Calculated properties

- HfMnGe in P-62m: r2SCAN meta-GGA bulk modulus 125 GPa
- MnF4 in Cmce: r2SCAN+U bulk modulus 32 GPa
- CrAl$_3$C$_3$ in R3m: DFT (PBEsol) bulk modulus 173 GPa
- TaFe$_3$ in I$\bar{4}$2d: r2SCAN meta-GGA bulk modulus 193 GPa
- ordered MnCo$_2$Sb$_{0.5}$As$_{0.5}$ in P4/mmm: r2SCAN meta-GGA bulk modulus 190 GPa
- K$_2$NiAs$_2$ in Cmcm: r2SCAN+rVV10 bulk modulus 27 GPa
- Mn$_3$RuN in P$\bar{4}$m2: DFT (PBEsol) bulk modulus 202 GPa
- LaPd$_2$Al$_3$ in P6/mmm: r2SCAN meta-GGA bulk modulus 113 GPa
- LaMnAsTe in Pmmn: r2SCAN+rVV10 bulk modulus 59 GPa
- niobium triselenide in P2$_1$/m: r2SCAN+rVV10 bulk modulus 45 GPa
- Na3Ni2RuO6 in Fddd: r2SCAN+U bulk modulus 126 GPa
- Cu$_6$B$_{12}$O$_{25}$ in C2: r2SCAN+U bulk modulus 191 GPa
- Mg4VO5 in I4/mmm: r2SCAN meta-GGA bulk modulus 173 GPa
- Cs5Fe3O6 in P212121: r2SCAN+U bulk modulus 27 GPa
- titanium(III) oxide in C2/m: r2SCAN+U bulk modulus 181 GPa [lab value: Ti2O3 (α-Al2O3 type, R-3c): bulk modulus 206.1 GPa (300 K, isothermal, Hill average of single-crystal constants, ultrasonic pulse)]
- KCo3Ru4O12 in Im-3: r2SCAN+U bulk modulus 219 GPa